Simulation summary

Task: estimate the r2SCAN+rVV10 result for the (010) surface of CuAlTeS in Cc.
Answer: specific surface energy 0.6 J/m²

Q: What does r2SCAN give for the (121) surface of MgAg3Al in P21/c?
A: The specific surface energy is 0.9 J/m².

Q: What does r2SCAN give for a tetragonal Ti6C2N(100) slab in P42/mnm, tetragonal?
A: The specific surface energy is 2.9 J/m².

Task: estimate the r2SCAN result for the (111) surface of Ba5Ta2O10 in Cmc21 (remark: may be polar).
Answer: specific surface energy 0.8 J/m²

Task: estimate the r2SCAN+rVV10 result for a tetragonal Mg7Au2In(102) slab in I4/mmm, tetragonal.
Answer: specific surface energy 1.0 J/m²

Task: estimate the r2SCAN result for a triclinic Bi3InTa4O16(010) slab in P1, triclinic.
Answer: specific surface energy 1.0 J/m²

Q: What does r2SCAN give for the (103) surface of SrCdBi2 in I4/mmm?
A: The specific surface energy is 0.5 J/m².

Task: estimate the r2SCAN result for the (0001) surface of PbTa3S6 in P63/mcm.
Answer: specific surface energy 0.3 J/m²